{"compound": "HfZrNbN3", "space_group": "#44", "method": "DFT-PBEsol", "atomic volume [Å3/atom]": 11.2}